Computed values

When the nitrogen–bismuth complex (N(i)–Bi(Si)) in Si (silicon) (charge +1, Cs symmetry, local vibrational mode: the 3rd highest of 3, mostly of atoms other than the defect's N) is calculated with HSE06 at r2SCAN's lattice, the harmonic vibrational frequency (64-site supercell, single k-point) is 554 cm⁻¹.

When the band of the O-H stretch of hydrogen-bonded OH bonded to Si (the higher in wavenumber of 2 such; one mode per cell) at the reacting site before the step O-SiHCl2* + H2O → O-SiHCl(OH)* + HCl (earlier: SiHCl3 binds at O-H and loses Cl as HCl) on amorphous SiO2 slab bearing 4.1 OH per square nanometer of surface (simulation cell of 1.5 nm²) is calculated with r2SCAN+rVV10 (remark: such values missed their lab check in r2SCAN+rVV10; one small patch, and a learned potential made the glass), the harmonic frequency is 3554 cm⁻¹ and the harmonic frequency with H replaced by D is 2588 cm⁻¹.